First-principles data

r2SCAN+rVV10 gives W(CO)6 adsorbed on bare Cu(100) (coverage 0.99 per nm², intact) (remark: at best metastable, as a reacted form is lower in r2SCAN+rVV10) a shortest adsorbate-surface O(ads)···Cu(surf) contact (non-bonded) of 2.92 Å.